Calculated properties

Calculations on Ga2Al2As3Sb (space group Cmm2, no. 35) with PET-MAD-S 1.6 (machine-learned potential) yield a volume per atom of 24.4 Å³/atom. Calculations on a sheet of GaGeSe (space group R-3m) (1 layer) with LDA yield an ionization potential of 5.05 eV. Calculations on B20 OsSi with HSE06 yield an E_onset (α = 10 μm⁻¹) of 1.952 eV, a reflectivity at 589 nm of 40.47 %, a n(589 nm) of 4.400 and an absorption index k at 193 nm of 1.553. Calculations on the (100) surface of ZnTiO3 (space group P-1) (9.9 Å film) with PBEsol yield an ionization potential of 6.62 eV. With r²SCAN, we obtain for TaNi (space group P4/nmm, no. 129) a volume per atom of 14.3 Å³/atom. With MGGAC, we obtain for CaTi2WO8 (space group C2/m, no. 12) a hole effective mass mh* harmonically averaged over directions of 2.099 m0. Calculations on Pb replacing Cu in CaScCuSe3 (space group Cmcm, no. 63) (1 out of 6) with PBEsol (remark: doubtful) yield a ΔE_sub of 3.04 eV. With r²SCAN+SOC, we obtain for Hf2Ta3Nb3C8 (space group C2/m, no. 12) an electronic density of states near the Fermi level (within about 0.4 eV) of 0.310 states/eV per atom. With WC, we obtain for Se replacing S in CsCu3S2 (space group P-3m1, no. 164) (1 out of 12) (remark: doubtful: it includes the strain energy of another functional's geometry) a ΔE_sub of 0.63 eV. With MACE-MPA-0 (machine-learned potential), we obtain for Pb2SeTe (space group Imma) a formation energy per atom of -0.48 eV/atom. Calculations on Se replacing Cl in K4HClBr2 (space group P2/m, no. 10) (1 out of 4) with HISS yield a calculated widest band gap in the vicinity of the Fermi level of 3.380 eV, a calculated highest occupied to lowest unoccupied eigenvalue gap of 1.735 eV and a total magnetization of the cell of 1 μ_B. With rSCAN, we obtain for Zr2WCr2Mo (space group C2/m, no. 12) an electronic density of states near the Fermi level (within about 0.4 eV) of 0.672 states/eV per atom. Calculations on a freestanding sheet of Hf4ZrS4Se6 with r²SCAN yield an electron affinity of 5.05 eV. With HISS, we obtain for Br replacing I (3-fold site) in EuI2 (space group Pbca, no. 61) (1 out of 16) a calculated widest band gap in the vicinity of the Fermi level of 4.005 eV, a calculated highest occupied to lowest unoccupied eigenvalue gap of 4.005 eV, a total magnetization of the cell of 56 μ_B and a largest atomic spin magnetic moment of 6.983 μ_B. Calculations on the (001) surface of TaIrO4 (space group C2/m) (12.7 Å film) with r²SCAN yield a calculated lowest direct band-gap energy E_dir of 0.595 eV. With BLYP, we obtain for the (001) lacunar spinel V4GeSe8 surface (space group F-43m, no. 216) (film thickness 15.1 Å) an electronic density of states near the Fermi level (within about 0.2 eV) of 0.345 states/eV per atom, a spin polarization P close to the Fermi level of -47.13 % and a largest atomic spin magnetic moment of 1.257 μ_B.